First-principles data

* BiAgCs2Br6 in P4/mmm: DFT (PBEsol) volume 36 Å³/atom
* omega-phase Ti, neutral lattice vacancy (14-fold site), 36-atom cell, from the pure elements: MACE-MPA-0 (machine-learned potential) formation energy 3.0 eV
* rutile IrO2(110) surface, 9.6 Å film: DFT (r2SCAN) work function 6.0 eV
* MoSnS4 in P-6m2: DFT (LDA) formation energy -0.5 eV/atom
* SnSi5Ge6 in Pm: HSEsol calculated widest gap near the Fermi level 0.831 eV, calculated gap between filled and empty levels 0.831 eV
* rock-salt PbSe in Fm-3m, (001) surface, 15.4 Å film: WC electron affinity 3.9 eV [measured: PbSe (Fm-3m): electron affinity 4.2 eV]
* β-Si3N4 in P63/m, (0001) surface, 7.3 Å film: DFT (r2SCAN) electron affinity 3.7 eV [measured: Si3N4 (amorphous): electron affinity 2.1 eV]
* In4NPAs2 in P1: DFT (PBE) volume 25 Å³/atom
* SnSi3 in P3m1: DFT (r2SCAN) lattice constant a 4.027 Å, lattice constant c 6.683 Å
* Ga4Al4P3As5 in Pm, Si substituting for Ga (site 4 of 4), 1 in 8: DFT (PBEsol) lattice constant a 6.798 Å, lattice constant b 3.971 Å, lattice constant c 12.87 Å, mean distance from the doped site to its 4 nearest neighbours 2.359 Å, change in volume per atom -0.380 %
* CdMgSSe(11-20) surface in P3m1, 6.3 Å film: HSE06@PBE ionization potential 6.8 eV
* Ti2NbAl3 in P-3m1: DFT (LDA) density of states within about 0.2 eV of the Fermi level 0.654 states/eV per atom
* epsilon-Fe2N-type W2C, C-site F (site 2 of 2), 1 in 9: DFT (PBEsol) substitution energy 1.5 eV
* Ti4HfN5 in R-3m: TPSS (remark: doubtful: it includes the strain energy of another functional's geometry) formation energy -1.8 eV/atom
* cubic perovskite KBiO3 in Pm-3m: MACE-MPA-0 (machine-learned potential) bulk modulus 77 GPa
* PbSnHf2Si4O16 in Imm2: HSEsol (remark: doubtful: it includes the strain energy of another functional's geometry) energy of mixing from HfSnSi2O8 and HfPbSi2O8 in the Cmm2 structure 1.436 meV/atom